First-principles data

Task: estimate the r²SCAN result for tetragonal Mg4 Pt15 Sn1 (space group No. 123).
Answer: real part of the dielectric constant at a wavelength of 633 nm -6.3 and imaginary relative permittivity (2nk) at 633 nm 30

Q: What does r²SCAN give for hexagonal Cu1 Ta2 V3 (space group No. 194)?
A: The R(450 nm) is 54 %, the R(550 nm) is 58 %, the R(633 nm) is 56 % and the R(650 nm) is 57 %.

Q: What does r²SCAN shifted to the HSE06 gap give for rhombohedral K2 O12 Pb1 Te3 (space group No. 166)?
A: The refractive index perpendicular to the c axis at 589 nm is 1.93 and the n (E ∥ c, λ = 589 nm) is 1.92.

Task: estimate the r²SCAN result for monoclinic C4 Ca3 Co1 (space group No. 12).
Answer: elastic stiffness C11 167 GPa, elastic stiffness C12 15.7 GPa, elastic stiffness C13 71.9 GPa, elastic stiffness C22 124 GPa, elastic stiffness C23 38.9 GPa and elastic stiffness C33 116 GPa

Q: What does r²SCAN+U give for monoclinic Cu1 O6 Ru1 Te1 (space group No. 15)?
A: The largest sphere-integrated spin magnetic moment is 1.03 μB and the energy of the lowest competing magnetic order relative to the lowest altermagnetic order is -0.5 meV per magnetic atom.

Q: What does r²SCAN+rVV10 give for trigonal Br1 Fr3 H2 (space group No. 164)?
A: The number of electrons in occupied 1s states per H atom is 1.6, the occupied H 1s band centre relative to the VBM is -0.41 eV, the number of electrons in occupied 4p states per Br atom is 5.8 and the occupied Br 4p band centre relative to the VBM is -2.20 eV.

Q: What does r²SCAN give for Ti3Ru2Sn3 (space group P-62m)?
A: The average interband ε₂ between 800 and 2500 nm is 44.

Task: estimate the r²SCAN+U result for rhombohedral Al1 O6 Sc2 V1 (space group No. 146).
Answer: energy offset ΔE to the next same-spin valence band 0.03 eV

Task: estimate the r²SCAN result for cubic B1 Li1 Si1 (space group No. 216).
Answer: calculated direct gap E_g^dir 2.65 eV

Task: estimate the r²SCAN result for Pd2CuAu2 (space group C2/m).
Answer: volume per atom 15 Å3/atom

Task: estimate the r²SCAN result for orthorhombic Hf1 Mo1 Nb1 (space group No. 38).
Answer: resistivity–mean free path product along the worst axis 37.2 ×10⁻¹⁶ Ω m²

Q: What does r²SCAN give for tetragonal Pt3 Si4 Y2 Zn1 (space group No. 115)?
A: The real part of the dielectric constant at a wavelength of 633 nm is 0.49 and the imaginary relative permittivity (2nk) at 633 nm is 12.

Q: What does r²SCAN give for trigonal Ba3 O9 Sc2 Zr1 (space group No. 164)?
A: The Curie transition temperature is 247 K, the mean-field ordering temperature is 372 K, the asymptotic Curie temperature is 372 K and the energy span of the magnon dispersion is 485 meV.

Q: What does r²SCAN give for monoclinic Ag2 Au4 Ba3 (space group No. 12)?
A: The partial DOS of Ba 5d states at E_F per eV and Ba atom is 0.39, the partial DOS of Ag 4d states at E_F per eV and Ag atom is 0.022 and the partial DOS of Au 5d states at E_F per eV and Au atom is 0.034.

Task: estimate the r²SCAN+rVV10 result for monoclinic Na1 Np1 Rb2 S4 (space group No. 10).
Answer: electron effective mass along the b axis 3.8 mₑ and electron mass 2° off the c-axis 21 mₑ

Q: What does r²SCAN give for AgBi2S3Cl (space group P21/m)?
A: The bulk modulus K is 51 GPa.